Simulation summary

1. tetragonal PdCuGa₂ (space group P4/mmm): SevenNet-l3i5 (machine-learned potential) (remark: without LO-TO splitting) highest Γ-point phonon frequency 194 cm-1
2. tetragonal Sc₃Ni₂Al (space group P4/mmm): PBEsol (remark: without LO-TO splitting) highest Γ-point phonon frequency 302 cm-1
3. tetragonal Fe₄Co₃ (space group I4/mmm): SevenNet-0 (machine-learned potential) (remark: without LO-TO splitting) highest Γ-point phonon frequency 207 cm-1
4. cubic Cu₆SnO₈ (space group Fm3̄m): MACE-MPA-0 (machine-learned potential) (remark: without LO-TO splitting) highest Γ-point phonon frequency 499 cm-1